Calculated properties

We ran RPBE ΔSCF on r²SCAN+rVV10 geometries on a surface Ti atom (bonded to 8 Si, and to C of the adsorbate; level with the adsorbate-free surface's top heavy atom) beside reacted SiMe3Cl (split into C3H9Si (on Si and Ti) and Cl (on Ti)) on bare C54-TiSi2(001) (coverage 0.64 per nm²) (remark: its lab check passed, but had no case like this; the thin slab distorts; the surface is metastable, as it has a lower form; its calibration, in a metal, may not carry over; other products may be lower) and found that its Ti 2p3/2 core-level binding energy relative to E<sub>F</sub> (calibrated against one experimental peak) is 453.93 eV.
We ran RPBE ΔSCF on r²SCAN+rVV10 geometries on a surface Ti atom (bonded to 5 N, and to O of the adsorbate; 0.1 Å below the adsorbate-free surface's top heavy atom; one of 2 alike) beside intact adsorbed CF3COOH on bare TiN (100) substrate (coverage 0.86 × 10¹⁴ cm⁻²) (remark: its lab check passed, but had no case like this; its calibration, in a metal, may not carry over; at best metastable, as a reacted form is lower) and found that its Ti 2p3/2 core-level binding energy relative to E<sub>F</sub> (calibrated against one experimental peak) is 454.80 eV.